First-principles data

harmonic transition-state theory on rev-vdW-DF2 run on bond scission of adsorbed CH3CH2CHC that gives CH3CHCHC* and H* on ruthenium (0001) (remark: this method missed its lab check on barriers) finished: log10 of the forward rate constant in s⁻¹ (200 °C) = 6.8, log10 of the forward rate constant in s⁻¹ (300 °C) = 7.9, log10 of the forward rate constant in s⁻¹ (400 °C) = 8.7, log10 of the backward rate constant in s⁻¹ (300 °C, per site at unit coverages) = 5.3
harmonic transition-state theory on rev-vdW-DF2 run on bond scission of adsorbed (CH3)2NNH2 that gives CH3N(CH2)NH2* and H* on molybdenum (110) (remark: this method missed its lab check on barriers) finished: log10 of the forward rate constant in s⁻¹ (200 °C) = 8.8, log10 of the forward rate constant in s⁻¹ (300 °C) = 9.4, log10 of the forward rate constant in s⁻¹ (400 °C) = 9.9, log10 of the backward rate constant in s⁻¹ (300 °C, per site at unit coverages) = 1.5, log10 of the reaction probability per collision from the gas (300 °C) = 0.0
harmonic transition-state theory on r2SCAN+rVV10//rev-vdW-DF2 run on bond scission of adsorbed CH3 that gives CH2* and H* on rhodium (111) (remark: the same calculation in rev-vdW-DF2 missed its lab check on barriers; the slab's lower magnetic state isn't used) finished: log10 of the forward rate constant in s⁻¹ (200 °C) = 9.6, log10 of the forward rate constant in s⁻¹ (300 °C) = 10.2, log10 of the forward rate constant in s⁻¹ (400 °C) = 10.6, log10 of the backward rate constant in s⁻¹ (300 °C, per site at unit coverages) = 7.4
harmonic transition-state theory on optB88-vdW//rev-vdW-DF2 run on surface reaction AlH(hfac)(ads) → AlH(ads) + hfac(ads) on Ir(111), hfac: hexafluoroacetylacetonate (remark: the same calculation in rev-vdW-DF2 missed its lab check on barriers; a bond is so stretched that an adsorbate may be little more than its pieces) finished: log10 of the forward rate constant in s⁻¹ (200 °C) = -4.2, log10 of the forward rate constant in s⁻¹ (300 °C) = -1.2, log10 of the forward rate constant in s⁻¹ (400 °C) = 0.9